compound, space group, theory, remark, highest optical phonon frequency at Γ [1/cm]
Ba2Sc2S5 (barium scandium sulfide), Ima2, PET-OMAD-S (machine-learned potential), without LO-TO splitting, 393